When Rh2 Ti1 V3 (P4mm, tetragonal) is calculated with PET-OMat-S (machine-learned potential), the polycrystalline shear modulus in the Voigt-Reuss-Hill approximation is 56.07 GPa, the Hill-averaged Young's modulus is 152.9 GPa, the c11 is 240.1 GPa, the c12 is 188.4 GPa, the c13 is 138.3 GPa and the c33 is 272.8 GPa.

When BeCd3SeTe3 (Cm) is calculated with r2SCAN, the m_e* is 0.14 m0.

When F (fluorine) (C2/m, monoclinic) is calculated with r2SCAN+rVV10, the average volume per atom is 12.5 Å³ per atom.

We ran ωB97X on Na2 O6 Se1 Si1 (R3, rhombohedral) and found that its calculated band gap E_g is 10.06 eV.

We ran HISS+SOC on Al1 B8 Hf2 Ta1 (P6/mmm, hexagonal) and found that its electronic density of states near the Fermi level (within about 0.4 eV) is 0.128 states/eV per atom.

We ran PBEsol on Hf4RhGa (P4/mmm) and found that its product of resistivity and electron mean free path along the c direction is 27.79 10⁻¹⁶ Ω m².

When Cd3 Se1 Te3 Zn1 (R3m, rhombohedral) is calculated with PBEsol, the harmonic mean of the directional hole effective masses is 0.141 m0, the polycrystalline shear modulus in the Voigt-Reuss-Hill approximation is 16.00 GPa, the Hill-averaged Young's modulus is 42.92 GPa, the c11 is 69.73 GPa and the c12 is 33.29 GPa.

When Hg2Zn4S5Se (R3m) (-1% biaxial strain in the (0001) plane) is calculated with CAM-B3LYP, the calculated band gap E_g is 4.07 eV.

We ran Stillinger-Weber (force field) on ZnTe (F-43m) (+0.75% biaxial strain in the (111) plane) and found that its ΔE vs. the undeformed cell is 0.861 meV atom⁻¹ and its mean in-plane stress σ_∥ (positive = tensile) is 0.652 GPa.

We ran PET-OMAD-S (machine-learned potential) on Cr2 V3 W7 (Immm, orthorhombic) ((100) biaxial strain, ε = +1.2%) (remark: without LO-TO splitting) and found that its highest optical phonon frequency at Γ is 294 1/cm.

We ran PET-OMAD-S (machine-learned potential) on B1 indium monoselenide ((001) biaxial strain, ε = +2.25%) and found that its min. optical phonon freq. at Γ (imag. as negative) is 70.68 1/cm.

When SrCl4 (P-1) is calculated with DD-PBE0, the calculated band gap E_g is 5.29 eV.

When Cd3 Hg2 (C2/m, monoclinic) is calculated with MACE-MPA-0 (machine-learned potential) (remark: doubtful: it relaxed to a cell whose proportions differ from the given one's by over 8%), the bulk modulus is 31 GPa.

We ran HSE06 on Al2 N3 Sc1 (I-4m2, tetragonal) and found that its calculated band gap E_g is 3.62 eV.

We ran HSE06 on In1 Mg2 Y3 (P4/mmm, tetragonal) and found that its calculated band gap E_g is 0.00 eV.

When Al5 As3 N2 (R3m, rhombohedral) is calculated with rev-vdW-DF2, the average volume per atom is 17.8 Å³ per atom.

When CdZn5S6 (P-4m2) is calculated with HSE06, the calculated E_g (direct) is 3.003 eV.

We ran PBEsol on KLi2PS4 (I-42m) (on the lattice of KLi2AsS4) and found that its calculated E_g (direct) is 2.309 eV.

We ran MACE-MPA-0 (machine-learned potential) on B1 Br1 Cd2 Cl1 K1 O3 (R3, rhombohedral) and found that its average volume per atom is 26.3 Å³ per atom.

We ran r2SCAN+D3(BJ)-ATM on ZrSn2Se6 (P-3m1) and found that its formation enthalpy is -0.82 eV per atom.

When K2 Mg1 S1 Te2 Zn1 (Cm, monoclinic) is calculated with TM (remark: doubtful), the harmonic mean of the directional hole effective masses is 0.555 m0.

We ran revPBE0 on Bi1 S3 Sc1 (R3c, rhombohedral) and found that its calculated band gap E_g is 3.18 eV.

We ran PBEsol on Li1 S1 Sc1 Se1 (Cc, monoclinic) and found that its formation enthalpy is -1.49 eV per atom.

When Mo1 Ta1 W6 (P4/mmm, tetragonal) is calculated with mBEEF, the formation enthalpy is -0.06 eV per atom.